First-principles data

crystal & space group & functional & remark & magnetic moment [Bohr magnetons per atom] \\
\hline
hexagonal RbAgTe & P6$_3$/mmc, no. 194 & DFT (PBE) & - & 0.00 \\
monoclinic barium metaphosphate & Pc, no. 7 & r2SCAN meta-GGA & - & 0.00 \\
rhombohedral K$_2$LiAlH$_6$ & R$\bar{3}$m, no. 166 & r2SCAN meta-GGA & - & 0.00 \\
Rb3Cu2Cl7 & Ccce & r2SCAN+rVV10 & - & 0.00 \\
cubic Cu$_2$TiGa & Fm$\bar{3}$m, no. 225 & r2SCAN meta-GGA & - & 0.00 \\
cubic MgZnSi & F$\bar{4}$3m, no. 216 & HSE06 hybrid DFT & - & 0.00 \\
Pr4Mn3GeO12 & P-1 & HSE06 hybrid DFT & 4f moments left out & 0.65 \\
hexagonal Na$_2$Nb$_3$Tc$_3$Te$_6$ & P$\bar{6}$, no. 174 & r2SCAN meta-GGA & - & 0.00 \\